Relaxed structures from a DFT study of an adlayer of atomic Cl on Al-terminated D023-ZrAl3(110)

They can include metastable forms and reference structures, such as a clean host or a free molecule. Learned potentials proposed many of the starting structures, and made any amorphous part.

A slab (Al66ClZr18), relaxed in rev-vdW-DF2 with the first 48 atoms held:
85
Lattice="12.1265 0 0 -0.2084 12.1247 0 0 0 25" pbc="T T F"
Al 6.063 0 6
Al 0.993 1.01 6
Al 8.05 2.021 6
Al 2.979 3.031 6
Al 10.036 4.042 6
Al 4.966 5.052 6
Al -0.104 6.062 6
Al 6.952 7.073 6
Al 1.882 8.083 6
Al 8.938 9.094 6
Al 3.869 10.104 6
Al 10.925 11.114 6
Al 3.529 0.505 7.417
Zr 10.662 1.439 7.417
Zr 5.437 2.602 7.417
Al 0.444 3.537 7.417
Al 7.502 4.546 7.417
Zr 2.508 5.481 7.417
Zr 9.41 6.644 7.417
Al 4.416 7.579 7.417
Al 11.474 8.588 7.417
Zr 6.481 9.523 7.417
Zr 1.256 10.685 7.417
Al 8.389 11.62 7.417
Al 6.063 0 8.834
Al 0.993 1.01 8.834
Al 8.05 2.021 8.834
Al 2.979 3.031 8.834
Al 10.036 4.042 8.834
Al 4.966 5.052 8.834
Al -0.104 6.062 8.834
Al 6.952 7.073 8.834
Al 1.882 8.083 8.834
Al 8.938 9.094 8.834
Al 3.869 10.104 8.834
Al 10.925 11.114 8.834
Zr 3.451 0.581 10.25
Al 10.584 1.516 10.25
Al 5.515 2.525 10.25
Zr 0.522 3.46 10.25
Zr 7.423 4.623 10.25
Al 2.43 5.558 10.25
Al 9.488 6.567 10.25
Zr 4.495 7.502 10.25
Zr 11.396 8.665 10.25
Al 6.403 9.599 10.25
Al 1.334 10.608 10.25
Zr 8.467 11.543 10.25
Al 6.064 0.001 11.584
Al 8.049 2.025 11.589
Al 10.034 4.043 11.589
Al -0.104 6.063 11.584
Al 1.886 8.083 11.589
Al 3.87 10.102 11.588
Al 1.005 1.022 11.72
Al 2.968 3.019 11.727
Al 4.978 5.064 11.702
Al 6.94 7.061 11.702
Al 8.95 9.105 11.726
Al 10.913 11.102 11.72
Zr 5.447 2.593 13.046
Zr 2.499 5.491 13.046
Zr 9.419 6.634 13.046
Zr 6.471 9.532 13.046
Zr 10.651 1.451 13.051
Zr 1.268 10.674 13.051
Al 7.423 4.624 13.338
Al 4.496 7.501 13.338
Al 3.471 0.56 13.416
Al 0.5 3.48 13.416
Al 11.419 8.645 13.415
Al 8.448 11.565 13.416
Al 6.063 0 14.231
Al 8.046 2.029 14.244
Al 10.027 4.046 14.244
Al -0.104 6.062 14.231
Al 1.891 8.079 14.244
Al 3.873 10.095 14.244
Al 1.004 1.021 14.533
Al 2.96 3.011 14.548
Al 8.959 9.114 14.547
Al 10.915 11.104 14.534
Al 4.896 4.982 14.572
Al 7.021 7.144 14.573
Cl 5.96 6.061 16.412

A slab (Al66ClZr18), relaxed in rev-vdW-DF2 with the first 48 atoms held:
85
Lattice="12.1265 0 0 -0.2084 12.1247 0 0 0 25" pbc="T T F"
Al 6.063 0 6
Al 0.993 1.01 6
Al 8.05 2.021 6
Al 2.979 3.031 6
Al 10.036 4.042 6
Al 4.966 5.052 6
Al -0.104 6.062 6
Al 6.952 7.073 6
Al 1.882 8.083 6
Al 8.938 9.094 6
Al 3.869 10.104 6
Al 10.925 11.114 6
Al 3.529 0.505 7.417
Zr 10.662 1.439 7.417
Zr 5.437 2.602 7.417
Al 0.444 3.537 7.417
Al 7.502 4.546 7.417
Zr 2.508 5.481 7.417
Zr 9.41 6.644 7.417
Al 4.416 7.579 7.417
Al 11.474 8.588 7.417
Zr 6.481 9.523 7.417
Zr 1.256 10.685 7.417
Al 8.389 11.62 7.417
Al 6.063 0 8.834
Al 0.993 1.01 8.834
Al 8.05 2.021 8.834
Al 2.979 3.031 8.834
Al 10.036 4.042 8.834
Al 4.966 5.052 8.834
Al -0.104 6.062 8.834
Al 6.952 7.073 8.834
Al 1.882 8.083 8.834
Al 8.938 9.094 8.834
Al 3.869 10.104 8.834
Al 10.925 11.114 8.834
Zr 3.451 0.581 10.25
Al 10.584 1.516 10.25
Al 5.515 2.525 10.25
Zr 0.522 3.46 10.25
Zr 7.423 4.623 10.25
Al 2.43 5.558 10.25
Al 9.488 6.567 10.25
Zr 4.495 7.502 10.25
Zr 11.396 8.665 10.25
Al 6.403 9.599 10.25
Al 1.334 10.608 10.25
Zr 8.467 11.543 10.25
Al 8.046 2.018 11.594
Al 10.036 4.039 11.586
Al -0.102 6.062 11.586
Al 1.885 8.086 11.594
Al 3.873 10.122 11.6
Al 5.837 12.12 11.6
Al 1.005 1.022 11.717
Al 2.968 3.019 11.717
Al 4.976 5.065 11.712
Al 6.942 7.063 11.716
Al 8.948 9.104 11.716
Al 10.912 11.104 11.712
Zr 5.447 2.604 13.045
Zr 9.424 6.63 13.047
Zr 6.48 9.523 13.018
Zr 1.255 10.675 13.044
Zr 10.66 1.443 13.053
Zr 2.505 5.483 13.053
Al 3.497 0.536 13.317
Al 0.517 3.465 13.427
Al 7.443 4.614 13.419
Al 4.48 7.527 13.439
Al 11.406 8.645 13.419
Al 8.442 11.557 13.438
Al 8.057 2.036 14.248
Al 10.038 4.038 14.24
Al -0.1 6.06 14.24
Al 1.868 8.076 14.247
Al 6.086 0.048 14.321
Al 3.821 10.081 14.322
Al 1.038 1.006 14.539
Al 2.985 2.987 14.539
Al 4.979 5.06 14.533
Al 6.948 7.076 14.533
Al 8.936 9.098 14.533
Al 10.918 11.101 14.533
Cl 4.899 11.077 16.242

A slab (Al66Cl4Zr18), relaxed in rev-vdW-DF2 with the first 48 atoms held:
88
Lattice="12.1265 0 0 -0.2084 12.1247 0 0 0 25" pbc="T T F"
Al 6.063 0 6
Al 0.993 1.01 6
Al 8.05 2.021 6
Al 2.979 3.031 6
Al 10.036 4.042 6
Al 4.966 5.052 6
Al -0.104 6.062 6
Al 6.952 7.073 6
Al 1.882 8.083 6
Al 8.938 9.094 6
Al 3.869 10.104 6
Al 10.925 11.114 6
Al 3.529 0.505 7.417
Zr 10.662 1.439 7.417
Zr 5.437 2.602 7.417
Al 0.444 3.537 7.417
Al 7.502 4.546 7.417
Zr 2.508 5.481 7.417
Zr 9.41 6.644 7.417
Al 4.416 7.579 7.417
Al 11.474 8.588 7.417
Zr 6.481 9.523 7.417
Zr 1.256 10.685 7.417
Al 8.389 11.62 7.417
Al 6.063 0 8.834
Al 0.993 1.01 8.834
Al 8.05 2.021 8.834
Al 2.979 3.031 8.834
Al 10.036 4.042 8.834
Al 4.966 5.052 8.834
Al -0.104 6.062 8.834
Al 6.952 7.073 8.834
Al 1.882 8.083 8.834
Al 8.938 9.094 8.834
Al 3.869 10.104 8.834
Al 10.925 11.114 8.834
Zr 3.451 0.581 10.25
Al 10.584 1.516 10.25
Al 5.515 2.525 10.25
Zr 0.522 3.46 10.25
Zr 7.423 4.623 10.25
Al 2.43 5.558 10.25
Al 9.488 6.567 10.25
Zr 4.495 7.502 10.25
Zr 11.396 8.665 10.25
Al 6.403 9.599 10.25
Al 1.334 10.608 10.25
Zr 8.467 11.543 10.25
Al 8.051 2.021 11.588
Al 10.036 4.046 11.595
Al -0.098 6.081 11.602
Al 1.864 8.076 11.603
Al 3.864 10.104 11.595
Al 5.855 12.123 11.588
Al 1.002 1.022 11.703
Al 2.973 3.022 11.704
Al 4.975 5.059 11.704
Al 6.941 7.063 11.703
Al 8.951 9.104 11.706
Al 10.914 11.102 11.707
Zr 5.449 2.59 13.047
Zr 2.508 5.481 13.006
Zr 9.413 6.632 13.04
Zr 1.268 10.682 13.04
Zr 10.655 1.444 13.054
Zr 6.477 9.529 13.054
Al 3.46 0.579 13.346
Al 7.426 4.614 13.346
Al 11.427 8.635 13.28
Al 0.522 3.472 13.359
Al 4.483 7.502 13.359
Al 8.472 11.539 13.352
Al 8.052 2.018 14.238
Al 10.021 4.036 14.248
Al 3.874 10.119 14.247
Al 5.857 12.122 14.238
Al 11.982 6.031 14.319
Al 1.912 8.124 14.32
Al 0.958 0.97 14.576
Al 3.022 3.085 14.573
Al 4.912 5.008 14.573
Al 6.992 7.109 14.576
Al 8.913 9.024 14.571
Al 10.994 11.141 14.571
Cl 0.882 7.081 16.227
Cl 1.992 2.02 16.438
Cl 5.96 6.057 16.437
Cl 9.971 10.065 16.418

A slab (Al66Cl4Zr18), relaxed in rev-vdW-DF2 with the first 48 atoms held:
88
Lattice="12.1265 0 0 -0.2084 12.1247 0 0 0 25" pbc="T T F"
Al 6.063 0 6
Al 0.993 1.01 6
Al 8.05 2.021 6
Al 2.979 3.031 6
Al 10.036 4.042 6
Al 4.966 5.052 6
Al -0.104 6.062 6
Al 6.952 7.073 6
Al 1.882 8.083 6
Al 8.938 9.094 6
Al 3.869 10.104 6
Al 10.925 11.114 6
Al 3.529 0.505 7.417
Zr 10.662 1.439 7.417
Zr 5.437 2.602 7.417
Al 0.444 3.537 7.417
Al 7.502 4.546 7.417
Zr 2.508 5.481 7.417
Zr 9.41 6.644 7.417
Al 4.416 7.579 7.417
Al 11.474 8.588 7.417
Zr 6.481 9.523 7.417
Zr 1.256 10.685 7.417
Al 8.389 11.62 7.417
Al 6.063 0 8.834
Al 0.993 1.01 8.834
Al 8.05 2.021 8.834
Al 2.979 3.031 8.834
Al 10.036 4.042 8.834
Al 4.966 5.052 8.834
Al -0.104 6.062 8.834
Al 6.952 7.073 8.834
Al 1.882 8.083 8.834
Al 8.938 9.094 8.834
Al 3.869 10.104 8.834
Al 10.925 11.114 8.834
Zr 3.451 0.581 10.25
Al 10.584 1.516 10.25
Al 5.515 2.525 10.25
Zr 0.522 3.46 10.25
Zr 7.423 4.623 10.25
Al 2.43 5.558 10.25
Al 9.488 6.567 10.25
Zr 4.495 7.502 10.25
Zr 11.396 8.665 10.25
Al 6.403 9.599 10.25
Al 1.334 10.608 10.25
Zr 8.467 11.543 10.25
Al 6.066 0.002 11.586
Al 8.05 2.021 11.585
Al 10.033 4.039 11.586
Al 12.021 6.061 11.564
Al 3.87 10.106 11.565
Al 1.003 1.02 11.707
Al 2.97 3.022 11.706
Al 4.975 5.066 11.713
Al 6.936 7.06 11.714
Al 1.882 8.083 11.655
Al 8.955 9.106 11.714
Al 10.916 11.1 11.712
Zr 10.653 1.443 13.048
Zr 5.446 2.599 13.048
Zr 2.489 5.482 13.029
Zr 9.418 6.631 13.044
Zr 6.473 9.535 13.044
Zr 1.274 10.684 13.03
Al 3.456 0.589 13.345
Al 0.517 3.452 13.345
Al 4.446 7.53 13.347
Al 11.445 8.636 13.345
Al 7.423 4.622 13.351
Al 8.469 11.544 13.351
Al 6.068 0.003 14.237
Al 8.05 2.021 14.238
Al 10.031 4.038 14.237
Al 12.02 6.034 14.21
Al 3.871 10.132 14.21
Al 1.882 8.084 14.496
Al 0.957 0.959 14.58
Al 3.015 3.083 14.58
Al 4.897 5.028 14.577
Al 6.988 7.124 14.574
Al 8.903 9.042 14.575
Al 10.993 11.137 14.576
Cl 1.986 2.02 16.432
Cl 5.95 6.079 16.42
Cl 9.941 10.087 16.419
Cl 1.871 8.074 16.68

A slab (Al66Cl4Zr18), relaxed in rev-vdW-DF2 with the first 48 atoms held:
88
Lattice="12.1265 0 0 -0.2084 12.1247 0 0 0 25" pbc="T T F"
Al 6.063 0 6
Al 0.993 1.01 6
Al 8.05 2.021 6
Al 2.979 3.031 6
Al 10.036 4.042 6
Al 4.966 5.052 6
Al -0.104 6.062 6
Al 6.952 7.073 6
Al 1.882 8.083 6
Al 8.938 9.094 6
Al 3.869 10.104 6
Al 10.925 11.114 6
Al 3.529 0.505 7.417
Zr 10.662 1.439 7.417
Zr 5.437 2.602 7.417
Al 0.444 3.537 7.417
Al 7.502 4.546 7.417
Zr 2.508 5.481 7.417
Zr 9.41 6.644 7.417
Al 4.416 7.579 7.417
Al 11.474 8.588 7.417
Zr 6.481 9.523 7.417
Zr 1.256 10.685 7.417
Al 8.389 11.62 7.417
Al 6.063 0 8.834
Al 0.993 1.01 8.834
Al 8.05 2.021 8.834
Al 2.979 3.031 8.834
Al 10.036 4.042 8.834
Al 4.966 5.052 8.834
Al -0.104 6.062 8.834
Al 6.952 7.073 8.834
Al 1.882 8.083 8.834
Al 8.938 9.094 8.834
Al 3.869 10.104 8.834
Al 10.925 11.114 8.834
Zr 3.451 0.581 10.25
Al 10.584 1.516 10.25
Al 5.515 2.525 10.25
Zr 0.522 3.46 10.25
Zr 7.423 4.623 10.25
Al 2.43 5.558 10.25
Al 9.488 6.567 10.25
Zr 4.495 7.502 10.25
Zr 11.396 8.665 10.25
Al 6.403 9.599 10.25
Al 1.334 10.608 10.25
Zr 8.467 11.543 10.25
Al 6.088 0.003 11.6
Al 8.045 2.002 11.601
Al 10.031 4.043 11.602
Al -0.102 6.087 11.6
Al 1.863 8.078 11.601
Al 3.87 10.099 11.602
Al 1.003 1.02 11.711
Al 2.975 3.027 11.717
Al 4.972 5.058 11.694
Al 6.943 7.064 11.696
Al 8.952 9.107 11.702
Al 10.914 11.103 11.7
Zr 10.663 1.451 13.044
Zr 5.447 2.597 13.008
Zr 2.503 5.491 13.008
Zr 9.408 6.642 13.04
Zr 6.479 9.521 13.04
Zr 1.267 10.686 13.044
Al 11.418 8.649 13.28
Al 8.451 11.565 13.28
Al 3.49 0.567 13.432
Al 0.507 3.499 13.433
Al 7.417 4.612 13.355
Al 4.483 7.496 13.355
Al 8.092 2.052 14.321
Al 10.026 4.051 14.252
Al 11.972 6.05 14.316
Al 1.912 8.127 14.321
Al 3.877 10.094 14.252
Al 5.843 12.075 14.315
Al 1.019 1.036 14.525
Al 2.982 3.033 14.526
Al 4.895 4.979 14.567
Al 6.986 7.107 14.577
Al 8.885 9.039 14.565
Al 10.999 11.19 14.56
Cl 7.061 1 16.23
Cl 0.878 7.077 16.23
Cl 5.937 6.04 16.428
Cl 9.946 10.12 16.384

A slab (Al66Cl6Zr18), relaxed in rev-vdW-DF2 with the first 48 atoms held:
90
Lattice="12.1265 0 0 -0.2084 12.1247 0 0 0 25" pbc="T T F"
Al 6.063 0 6
Al 0.993 1.01 6
Al 8.05 2.021 6
Al 2.979 3.031 6
Al 10.036 4.042 6
Al 4.966 5.052 6
Al -0.104 6.062 6
Al 6.952 7.073 6
Al 1.882 8.083 6
Al 8.938 9.094 6
Al 3.869 10.104 6
Al 10.925 11.114 6
Al 3.529 0.505 7.417
Zr 10.662 1.439 7.417
Zr 5.437 2.602 7.417
Al 0.444 3.537 7.417
Al 7.502 4.546 7.417
Zr 2.508 5.481 7.417
Zr 9.41 6.644 7.417
Al 4.416 7.579 7.417
Al 11.474 8.588 7.417
Zr 6.481 9.523 7.417
Zr 1.256 10.685 7.417
Al 8.389 11.62 7.417
Al 6.063 0 8.834
Al 0.993 1.01 8.834
Al 8.05 2.021 8.834
Al 2.979 3.031 8.834
Al 10.036 4.042 8.834
Al 4.966 5.052 8.834
Al -0.104 6.062 8.834
Al 6.952 7.073 8.834
Al 1.882 8.083 8.834
Al 8.938 9.094 8.834
Al 3.869 10.104 8.834
Al 10.925 11.114 8.834
Zr 3.451 0.581 10.25
Al 10.584 1.516 10.25
Al 5.515 2.525 10.25
Zr 0.522 3.46 10.25
Zr 7.423 4.623 10.25
Al 2.43 5.558 10.25
Al 9.488 6.567 10.25
Zr 4.495 7.502 10.25
Zr 11.396 8.665 10.25
Al 6.403 9.599 10.25
Al 1.334 10.608 10.25
Zr 8.467 11.543 10.25
Al 8.053 2.039 11.607
Al 10.018 4.038 11.607
Al -0.101 6.08 11.606
Al 1.864 8.08 11.606
Al 3.872 10.122 11.607
Al 5.837 12.121 11.607
Al 1.002 1.017 11.698
Al 2.973 3.022 11.697
Al 4.974 5.059 11.699
Al 6.945 7.063 11.699
Al 8.947 9.101 11.698
Al 10.917 11.106 11.699
Zr 10.671 1.431 13.014
Zr 5.446 2.593 13.029
Zr 2.517 5.472 13.015
Zr 9.419 6.636 13.029
Zr 6.491 9.513 13.015
Zr 1.265 10.676 13.028
Al 3.486 0.546 13.279
Al 7.458 4.589 13.28
Al 11.431 8.631 13.28
Al 0.52 3.461 13.383
Al 4.495 7.502 13.384
Al 8.467 11.544 13.383
Al 6.078 0.032 14.33
Al 8.017 2.006 14.329
Al 10.05 4.077 14.329
Al 11.991 6.049 14.328
Al 1.896 8.114 14.328
Al 3.835 10.088 14.328
Al 0.962 0.942 14.569
Al 3.047 3.063 14.569
Al 4.934 4.982 14.571
Al 7.021 7.105 14.571
Al 8.908 9.027 14.57
Al 10.992 11.148 14.569
Cl 9.037 3.037 16.242
Cl 0.885 7.077 16.245
Cl 4.856 11.118 16.243
Cl 2.032 1.974 16.413
Cl 6.007 6.015 16.413
Cl 9.978 10.062 16.414

A slab (Al66Cl6Zr18), relaxed in rev-vdW-DF2 with the first 48 atoms held:
90
Lattice="12.1265 0 0 -0.2084 12.1247 0 0 0 25" pbc="T T F"
Al 6.063 0 6
Al 0.993 1.01 6
Al 8.05 2.021 6
Al 2.979 3.031 6
Al 10.036 4.042 6
Al 4.966 5.052 6
Al -0.104 6.062 6
Al 6.952 7.073 6
Al 1.882 8.083 6
Al 8.938 9.094 6
Al 3.869 10.104 6
Al 10.925 11.114 6
Al 3.529 0.505 7.417
Zr 10.662 1.439 7.417
Zr 5.437 2.602 7.417
Al 0.444 3.537 7.417
Al 7.502 4.546 7.417
Zr 2.508 5.481 7.417
Zr 9.41 6.644 7.417
Al 4.416 7.579 7.417
Al 11.474 8.588 7.417
Zr 6.481 9.523 7.417
Zr 1.256 10.685 7.417
Al 8.389 11.62 7.417
Al 6.063 0 8.834
Al 0.993 1.01 8.834
Al 8.05 2.021 8.834
Al 2.979 3.031 8.834
Al 10.036 4.042 8.834
Al 4.966 5.052 8.834
Al -0.104 6.062 8.834
Al 6.952 7.073 8.834
Al 1.882 8.083 8.834
Al 8.938 9.094 8.834
Al 3.869 10.104 8.834
Al 10.925 11.114 8.834
Zr 3.451 0.581 10.25
Al 10.584 1.516 10.25
Al 5.515 2.525 10.25
Zr 0.522 3.46 10.25
Zr 7.423 4.623 10.25
Al 2.43 5.558 10.25
Al 9.488 6.567 10.25
Zr 4.495 7.502 10.25
Zr 11.396 8.665 10.25
Al 6.403 9.599 10.25
Al 1.334 10.608 10.25
Zr 8.467 11.543 10.25
Al 8.052 2.038 11.607
Al 10.018 4.038 11.607
Al -0.101 6.08 11.607
Al 1.865 8.08 11.607
Al 3.872 10.122 11.607
Al 5.837 12.122 11.608
Al 1.001 1.018 11.697
Al 2.972 3.023 11.697
Al 4.974 5.06 11.697
Al 6.944 7.064 11.697
Al 8.947 9.101 11.697
Al 10.917 11.106 11.697
Zr 10.671 1.43 13.017
Zr 5.445 2.594 13.027
Zr 2.518 5.472 13.017
Zr 9.418 6.636 13.028
Zr 6.49 9.514 13.017
Zr 1.264 10.677 13.027
Al 3.486 0.547 13.277
Al 7.459 4.588 13.277
Al 11.431 8.63 13.277
Al 0.522 3.46 13.383
Al 4.495 7.501 13.383
Al 8.468 11.542 13.382
Al 6.076 0.034 14.33
Al 8.016 2.007 14.329
Al 10.05 4.076 14.33
Al 11.988 6.048 14.329
Al 1.896 8.117 14.33
Al 3.834 10.09 14.329
Al 0.964 0.942 14.569
Al 3.048 3.062 14.569
Al 4.937 4.983 14.569
Al 7.021 7.103 14.569
Al 8.91 9.024 14.568
Al 10.994 11.144 14.568
Cl 9.029 3.049 16.244
Cl 0.874 7.087 16.243
Cl 4.844 11.131 16.245
Cl 2.037 1.971 16.413
Cl 6.01 6.012 16.413
Cl 9.982 10.054 16.413

A slab (Al66Cl6Zr18), relaxed in rev-vdW-DF2 with the first 48 atoms held:
90
Lattice="12.1265 0 0 -0.2084 12.1247 0 0 0 25" pbc="T T F"
Al 6.063 0 6
Al 0.993 1.01 6
Al 8.05 2.021 6
Al 2.979 3.031 6
Al 10.036 4.042 6
Al 4.966 5.052 6
Al -0.104 6.062 6
Al 6.952 7.073 6
Al 1.882 8.083 6
Al 8.938 9.094 6
Al 3.869 10.104 6
Al 10.925 11.114 6
Al 3.529 0.505 7.417
Zr 10.662 1.439 7.417
Zr 5.437 2.602 7.417
Al 0.444 3.537 7.417
Al 7.502 4.546 7.417
Zr 2.508 5.481 7.417
Zr 9.41 6.644 7.417
Al 4.416 7.579 7.417
Al 11.474 8.588 7.417
Zr 6.481 9.523 7.417
Zr 1.256 10.685 7.417
Al 8.389 11.62 7.417
Al 6.063 0 8.834
Al 0.993 1.01 8.834
Al 8.05 2.021 8.834
Al 2.979 3.031 8.834
Al 10.036 4.042 8.834
Al 4.966 5.052 8.834
Al -0.104 6.062 8.834
Al 6.952 7.073 8.834
Al 1.882 8.083 8.834
Al 8.938 9.094 8.834
Al 3.869 10.104 8.834
Al 10.925 11.114 8.834
Zr 3.451 0.581 10.25
Al 10.584 1.516 10.25
Al 5.515 2.525 10.25
Zr 0.522 3.46 10.25
Zr 7.423 4.623 10.25
Al 2.43 5.558 10.25
Al 9.488 6.567 10.25
Zr 4.495 7.502 10.25
Zr 11.396 8.665 10.25
Al 6.403 9.599 10.25
Al 1.334 10.608 10.25
Zr 8.467 11.543 10.25
Al 8.052 2.039 11.607
Al 10.018 4.039 11.607
Al -0.101 6.081 11.607
Al 1.864 8.08 11.607
Al 3.871 10.122 11.607
Al 5.836 12.122 11.607
Al 1.002 1.018 11.698
Al 2.973 3.022 11.697
Al 4.975 5.06 11.698
Al 6.944 7.064 11.698
Al 8.947 9.101 11.697
Al 10.917 11.106 11.698
Zr 10.67 1.431 13.014
Zr 5.444 2.595 13.028
Zr 2.517 5.473 13.016
Zr 9.417 6.637 13.028
Zr 6.49 9.514 13.016
Zr 1.264 10.678 13.027
Al 3.485 0.547 13.279
Al 7.456 4.591 13.28
Al 11.431 8.631 13.279
Al 0.519 3.461 13.384
Al 4.493 7.504 13.382
Al 8.467 11.546 13.384
Al 6.079 0.036 14.329
Al 8.016 2.007 14.329
Al 10.049 4.075 14.329
Al 11.986 6.047 14.329
Al 1.897 8.118 14.328
Al 3.833 10.089 14.328
Al 0.962 0.942 14.569
Al 3.045 3.063 14.57
Al 4.933 4.984 14.571
Al 7.02 7.107 14.571
Al 8.908 9.027 14.57
Al 10.992 11.147 14.569
Cl 9.034 3.04 16.243
Cl 0.886 7.075 16.238
Cl 4.86 11.118 16.238
Cl 2.036 1.968 16.413
Cl 6.006 6.017 16.413
Cl 9.985 10.055 16.413

A slab (Al66Cl6Zr18), relaxed in rev-vdW-DF2 with the first 48 atoms held:
90
Lattice="12.1265 0 0 -0.2084 12.1247 0 0 0 25" pbc="T T F"
Al 6.063 0 6
Al 0.993 1.01 6
Al 8.05 2.021 6
Al 2.979 3.031 6
Al 10.036 4.042 6
Al 4.966 5.052 6
Al -0.104 6.062 6
Al 6.952 7.073 6
Al 1.882 8.083 6
Al 8.938 9.094 6
Al 3.869 10.104 6
Al 10.925 11.114 6
Al 3.529 0.505 7.417
Zr 10.662 1.439 7.417
Zr 5.437 2.602 7.417
Al 0.444 3.537 7.417
Al 7.502 4.546 7.417
Zr 2.508 5.481 7.417
Zr 9.41 6.644 7.417
Al 4.416 7.579 7.417
Al 11.474 8.588 7.417
Zr 6.481 9.523 7.417
Zr 1.256 10.685 7.417
Al 8.389 11.62 7.417
Al 6.063 0 8.834
Al 0.993 1.01 8.834
Al 8.05 2.021 8.834
Al 2.979 3.031 8.834
Al 10.036 4.042 8.834
Al 4.966 5.052 8.834
Al -0.104 6.062 8.834
Al 6.952 7.073 8.834
Al 1.882 8.083 8.834
Al 8.938 9.094 8.834
Al 3.869 10.104 8.834
Al 10.925 11.114 8.834
Zr 3.451 0.581 10.25
Al 10.584 1.516 10.25
Al 5.515 2.525 10.25
Zr 0.522 3.46 10.25
Zr 7.423 4.623 10.25
Al 2.43 5.558 10.25
Al 9.488 6.567 10.25
Zr 4.495 7.502 10.25
Zr 11.396 8.665 10.25
Al 6.403 9.599 10.25
Al 1.334 10.608 10.25
Zr 8.467 11.543 10.25
Al 6.082 0.005 11.603
Al 8.042 1.999 11.585
Al -0.097 6.083 11.586
Al 1.864 8.079 11.603
Al 3.868 10.104 11.601
Al 1.001 1.025 11.702
Al 2.971 3.026 11.704
Al 10.036 4.041 11.662
Al 4.975 5.057 11.705
Al 6.944 7.058 11.702
Al 8.947 9.103 11.701
Al 10.915 11.105 11.701
Zr 10.654 1.439 13.027
Zr 5.438 2.597 13.001
Zr 2.507 5.487 13.001
Zr 9.417 6.646 13.027
Zr 6.475 9.514 13.042
Zr 1.262 10.694 13.042
Al 11.419 8.657 13.279
Al 8.443 11.553 13.278
Al 3.463 0.585 13.365
Al 0.479 3.503 13.361
Al 7.463 4.582 13.361
Al 4.481 7.497 13.364
Al 8.095 2.017 14.293
Al 11.975 6.066 14.293
Al 1.912 8.135 14.319
Al 3.868 10.105 14.256
Al 5.824 12.074 14.318
Al 10.035 4.043 14.515
Al 0.935 0.997 14.577
Al 3.026 3.093 14.567
Al 4.919 4.99 14.567
Al 7.01 7.088 14.578
Al 8.893 9.031 14.568
Al 10.97 11.178 14.567
Cl 7.051 1.016 16.201
Cl 0.898 7.072 16.2
Cl 1.982 2.047 16.418
Cl 5.966 6.039 16.418
Cl 9.932 10.107 16.391
Cl 10.036 4.042 16.698

A slab (Al66Cl8Zr18), relaxed in rev-vdW-DF2 with the first 48 atoms held:
92
Lattice="12.1265 0 0 -0.2084 12.1247 0 0 0 25" pbc="T T F"
Al 6.063 0 6
Al 0.993 1.01 6
Al 8.05 2.021 6
Al 2.979 3.031 6
Al 10.036 4.042 6
Al 4.966 5.052 6
Al -0.104 6.062 6
Al 6.952 7.073 6
Al 1.882 8.083 6
Al 8.938 9.094 6
Al 3.869 10.104 6
Al 10.925 11.114 6
Al 3.529 0.505 7.417
Zr 10.662 1.439 7.417
Zr 5.437 2.602 7.417
Al 0.444 3.537 7.417
Al 7.502 4.546 7.417
Zr 2.508 5.481 7.417
Zr 9.41 6.644 7.417
Al 4.416 7.579 7.417
Al 11.474 8.588 7.417
Zr 6.481 9.523 7.417
Zr 1.256 10.685 7.417
Al 8.389 11.62 7.417
Al 6.063 0 8.834
Al 0.993 1.01 8.834
Al 8.05 2.021 8.834
Al 2.979 3.031 8.834
Al 10.036 4.042 8.834
Al 4.966 5.052 8.834
Al -0.104 6.062 8.834
Al 6.952 7.073 8.834
Al 1.882 8.083 8.834
Al 8.938 9.094 8.834
Al 3.869 10.104 8.834
Al 10.925 11.114 8.834
Zr 3.451 0.581 10.25
Al 10.584 1.516 10.25
Al 5.515 2.525 10.25
Zr 0.522 3.46 10.25
Zr 7.423 4.623 10.25
Al 2.43 5.558 10.25
Al 9.488 6.567 10.25
Zr 4.495 7.502 10.25
Zr 11.396 8.665 10.25
Al 6.403 9.599 10.25
Al 1.334 10.608 10.25
Zr 8.467 11.543 10.25
Al 6.048 0.007 11.568
Al 8.04 2.018 11.65
Al 10.044 4.05 11.582
Al 12.008 6.042 11.586
Al 3.871 10.139 11.59
Al 0.996 1.015 11.69
Al 2.985 3.011 11.739
Al 4.99 5.045 11.739
Al 6.942 7.066 11.705
Al 1.877 8.092 11.658
Al 8.949 9.105 11.703
Al 10.912 11.099 11.697
Zr 10.653 1.442 13.006
Zr 2.507 5.482 13.045
Zr 9.415 6.651 13
Zr 6.473 9.54 12.983
Zr 1.246 10.684 13.027
Zr 5.437 2.594 13.13
Al 0.427 3.514 13.2
Al 3.433 0.564 13.264
Al 4.414 7.624 13.3
Al 8.434 11.577 13.328
Al 7.462 4.614 13.364
Al 11.42 8.643 13.372
Al 6.066 -0.001 14.273
Al 10.028 3.995 14.296
Al -0.059 6.087 14.299
Al 3.816 10.131 14.314
Al 0.906 0.952 14.538
Al 8.102 2.002 14.485
Al 7.007 7.162 14.54
Al 1.865 8.1 14.523
Al 8.879 9.058 14.561
Al 10.944 11.158 14.57
Al 2.807 3.251 14.677
Al 4.789 5.211 14.65
Cl 4.918 3.034 15.812
Cl 11.017 5.066 16.177
Cl 4.826 11.184 16.202
Cl 1.763 2.053 16.405
Cl 5.947 6.231 16.415
Cl 9.89 10.122 16.403
Cl 8.117 1.878 16.665
Cl 1.931 8.113 16.703
